Calculated properties

formula, symmetry, case, method, remark, highest zone-center phonon [cm⁻¹]
Lu3OY, Pm-3m, at 0.5 GPa, PET-OMat-S (machine-learned potential), without LO-TO splitting, 234
In6Ir, P4/mmm, at 2 GPa, MACE-MPA-0 (machine-learned potential), without LO-TO splitting, 156